crystal, symmetry, case, method, result
AuSnAs, P3m1, "(11-20) surface, 5.9 Å film", optB88-vdW, DOS near E_F (about ±0.2 eV) 0.289 states/eV per atom
tetragonal intermetallic Zr5RuCo4(101) surface, "P4/mmm, No. 123", film thickness 9.3 Å, GGA-PBEsol, surface energy σ 2.46 J/m2